## Hf$_2$Pt$_3$Zn$_2$ (C2/m)
DFT (r2SCAN) results
imaginary part of the dielectric constant due to interband transitions at 3 eV: 9.7
imaginary part of the dielectric constant due to interband transitions at 5 eV: 13

## Ca5Sb3 (P63/mcm)
r²SCAN+rVV10 results
imaginary part of the dielectric constant due to interband transitions at 3 eV: 14
imaginary part of the dielectric constant due to interband transitions at 5 eV: 6.4

## MoNb$_4$Rh (P2/m)
DFT (r2SCAN) results
imaginary part of the dielectric constant due to interband transitions at 0.5 eV: 127
imaginary part of the dielectric constant due to interband transitions at 0.75 eV: 88
imaginary part of the dielectric constant due to interband transitions at 1 eV: 65
imaginary part of the dielectric constant due to interband transitions at 1.25 eV: 53
imaginary part of the dielectric constant due to interband transitions at 1.5 eV: 54
imaginary part of the dielectric constant due to interband transitions at 2 eV: 32

## Ga$_3$GdRu (Pm$\bar{3}$m)
DFT (r2SCAN) results
imaginary part of the dielectric constant due to interband transitions at 3 eV: 12
imaginary part of the dielectric constant due to interband transitions at 5 eV: 11